DFT results

When RhCo₂Ni [P3m1] is calculated with PBEsol+DMFT, the largest screened d-shell local moment in the paramagnetic phase is 0.860 μB, the maximum short-time (τ = 0) d-shell moment is 1.659 μB and the quasiparticle mass enhancement is 2.136.

When Cu3Au-type MnPd₃ is calculated with PBEsol+DMFT, the largest screened d-shell local moment in the paramagnetic phase is 4.113 μB and the maximum short-time (τ = 0) d-shell moment is 4.192 μB.

We ran PBEsol+DMFT on Ag substituting for Fe (next to 4 Fe and 4 Ge) in Fe3Ge [Fm-3m] (4.17% Ag) and found that its largest screened d-shell local moment in the paramagnetic phase is 2.358 μB and its maximum short-time (τ = 0) d-shell moment is 2.612 μB.

When a (110) film of VRu (thickness of about 13 Å, with substitution of the outermost Ru by Pt) is calculated with PBEsol+DMFT, the largest screened d-shell local moment in the paramagnetic phase is 0.480 μB, the maximum short-time (τ = 0) d-shell moment is 1.975 μB and the quasiparticle mass enhancement is 1.340.

When CoTeBr [Pmmn] is calculated with PBEsol+DMFT, the largest screened d-shell local moment in the paramagnetic phase is 0.216 μB, the maximum short-time (τ = 0) d-shell moment is 1.373 μB and the quasiparticle mass enhancement is 1.669.

When Mn₆Pt₂PdNi [P4mm] is calculated with PBEsol+DMFT, the largest screened d-shell local moment in the paramagnetic phase is 3.839 μB and the maximum short-time (τ = 0) d-shell moment is 3.948 μB.

When Ga replacing Mg (GaMg) in Mg₆TiO₈ [Fm-3m] (4.17% Ga doping) is calculated with PBEsol+DMFT, the largest screened d-shell local moment in the paramagnetic phase is 0.031 μB and the maximum short-time (τ = 0) d-shell moment is 1.104 μB.

When Hg replacing Ga (HgGa) in Mn₃GaC [R-3m] (1-in-7 replacement) is calculated with PBEsol+DMFT, the largest screened d-shell local moment in the paramagnetic phase is 2.585 μB and the maximum short-time (τ = 0) d-shell moment is 3.026 μB.

When vanadium replacing Mg in karrooite (magnesium dititanate) [Cmcm] (1-in-6 replacement) is calculated with PBEsol+DMFT, the largest screened d-shell local moment in the paramagnetic phase is 1.934 μB and the maximum short-time (τ = 0) d-shell moment is 2.159 μB.

We ran PBEsol+DMFT on the (100) surface plane of LiRuO₃ [Pnma] (10.3 Å thick film) and found that its largest screened d-shell local moment in the paramagnetic phase is 0.704 μB, its maximum short-time (τ = 0) d-shell moment is 1.779 μB and its quasiparticle mass enhancement is 1.709.

When a sheet of HfNb2Se6 [C2/m] (1 layer) is calculated with PBEsol+DMFT, the largest screened d-shell local moment in the paramagnetic phase is 0.252 μB, the maximum short-time (τ = 0) d-shell moment is 1.714 μB and the quasiparticle mass enhancement is 1.155.

When neutral antisite Ca on the Ru sublattice (CaRu) in CaRu₂O₆ [P-31m] (simulation box of 27 atoms) is calculated with PBEsol+DMFT, the largest screened d-shell local moment in the paramagnetic phase is 1.617 μB and the maximum short-time (τ = 0) d-shell moment is 2.240 μB.